Au2 Pt1 Ti1 (No. 63) | HSE06 | computed energy band gap: 0.00 eV
Hf1 Lu1 O6 Sb1 (No. 149) | HSE06 | computed energy band gap: 4.97 eV
HgV2O6 (C2/m) | HSE06 | computed energy band gap: 4.23 eV
CaRu2Sb2 (I4/mmm) | GGA-PBEsol | computed energy band gap: 0.00 eV
Cu1 Pt5 (No. 123), fixed Au5Cu cell | GGA-PBEsol | computed energy band gap: 0.00 eV
Br2 H5 N1 (No. 44), at a pressure of 6 GPa | DD-r²SCANH (remark: doubtful: the step to a band edge, which was taken from another method's bands, may not hold here) | computed energy band gap: 7.53 eV
Cd2Hg2ZnTe5 (Imm2) | HSE06 | computed energy band gap: 0.85 eV
MgSnP2O8 (C2/m), -1% biaxial strain in the (100) plane | DD-RSH-CAM | computed energy band gap: 7.46 eV